DFT-r2SCAN gives Sc$_{6}$SeO$_{12}$ [R$\bar{3}$] a calculated band-gap energy of 3.35 eV.